Formula	Space group	Theory	Computed band gap [eV]	experimental value
CaAl2O4	P21	HSE06	6.01	-
Ca4Ni3(CN)2C	C2/m, no. 12	LDA	0.00	-
MgIn2GeN4	I-42m	r²SCAN	1.23	-
calcium metagermanate perovskite	Pnma, no. 62	HSE06	3.85	-
ZrSe3	P21/m	HSE06	1.04	optical gap = 1.25 eV (ZrSe3 type)
Tl2GeSe3	P-1	DD-r2SCANH with spin-orbit coupling	1.93	band gap = 1.7 eV (triclinic)
SbC2N2H5F6	P21/c	HSE06	7.01	-
iseite (Mn2Mo3O8)	-	HSE06	2.63	-